diffusive transport of fluorine along the Cu(111)/TiN(111) coincidence interface (TiN terminated by N) (4:3 supercell match, relative rotation 30°, with the strain (-2.4% and -2.4%) applied to TiN) was studied in RPBE (remark: the same calculation in r2SCAN missed its lab check; an idealized interface; some host atoms leave their sites in the lowest form), where its relative energy of interstitial F, referenced to the most stable F state there equals 1.16 eV.